Simulation summary

| compound | case | theory | remark | shortest Zr-O bond distance [angstrom] | maximum Zr–O bond length [angstrom] | interatomic distance of the Zr-O bond (substrate to adsorbate) [angstrom] |
|---|---|---|---|---|---|---|
| hydroxylated monoclinic ZrO2(-111), with 4.5 bridging OH per nm² | surface Zr atom (bonded to 7 O, and to O of the adsorbate; 1.7 Å below the adsorbate-free surface's top heavy atom) beside intact adsorbed Si(nPr)(OMe)3, coverage 0.75 per nm² | r2SCAN+rVV10 | a bond of the surface opens | 2.01 | 2.43 | 2.57 |